DFT results

Q: What does r2SCAN meta-GGA give for a (10-14)-oriented ErHgSn surface in #194?
A: The surface energy is 0.85 J/m2.

Q: What does r2SCAN meta-GGA give for BaFeN2 in #15?
A: The bulk modulus is 69 GPa.

Task: estimate the r2SCAN meta-GGA result for a (110)-oriented Rb2AsTe2 surface in #12.
Answer: surface energy 0.06 J/m2

Q: What does DFT (PBEsol) give for W2Si3O12 in #66?
A: The volume is 12.5 Å³/atom.

Task: estimate the r2SCAN meta-GGA result for Ta4Pd5Sn5 in #82.
Answer: density 10.35 g/cm³, energy above competing phases 145 meV/atom and cohesive energy 5.13 eV/atom

Task: estimate the r2SCAN+rVV10 result for SnBiSb in #129.
Answer: net moment 0.00 μB/atom

Task: estimate the HSE06 hybrid DFT result for ZnGa4Sb4Te in #1.
Answer: computed least direct gap 1.03 eV

Task: estimate the r2SCAN+rVV10 result for a (010)-oriented NbTe3I surface in #15.
Answer: ionization energy 4.73 eV